First-principles data

(101)-oriented α-cristobalite SiO2 with a single-silanol surface concentration of 4.9 × 10¹⁴ cm⁻², C atom (in C12H34HfN4; bonded to 2 H, N and C; one of 4 alike) of reacted Hf(NEtMe)4 (turned into C12H34HfN4 (with H2 from the slab, on O)), adsorbed at an areal density of 0.61/nm² / r2SCAN ΔSCF on r2SCAN+rVV10 geometries (remark: its lab check passed, but had no case like this; other products may be lower) / C 1s core ionization energy (relative to the vacuum level of the surface with no adsorbate, calibrated using one experimental peak) 291.87 eV
O(2×1)/Mo(110) with threefold-hollow adsorption at θ_O = 0.5, C atom (in C11H13Hf; bonded to H, 2 C and Hf; one of 10 alike) of reacted HfCp2Me2 (split into C11H13Hf (on O) and CH3 (on Mo)), adsorbed at an areal density of 0.89/nm² / RPBE ΔSCF on r2SCAN+rVV10 geometries (remark: its lab check passed, but had no case like this; other products may be lower) / binding energy of the C 1s photoemission line (zero at the Fermi level, calibrated using one measured line) 284.59 eV
amorphous HfO2 surface at a coverage of 6.7 OH per nm², C atom (bonded to 2 H, C and S) of intact adsorbed BuSH, adsorbed at an areal density of 0.84/nm² / r2SCAN ΔSCF on r2SCAN+rVV10 geometries (remark: its lab check passed, but had no case like this; one small patch, and a learned potential made the glass) / C 1s core ionization energy (relative to the vacuum level of the surface with no adsorbate, calibrated using one experimental peak) 290.21 eV
clean α-Al2O3(0001), C atom (in CH3Zn; bonded to 3 H and Zn) of reacted ZnMe2 (split into CH3Zn (on O) and CH3 (on Al)), adsorbed at an areal density of 0.73/nm² / PBEsol ΔSCF on r2SCAN+rVV10 geometries (remark: its lab check passed, but had no case like this; other products may be lower) / C 1s core ionization energy (relative to the vacuum level of the surface with no adsorbate, calibrated using one experimental peak) 288.17 eV